Simulation summary

- CsRbK4O2Cl2 (#83): HSE06 (remark: doubtful: the cell and its end members may not have kept one structure) mixing energy relative to RbK2OCl and CsK2OCl in the P4/mbm structure 2.659 meV/atom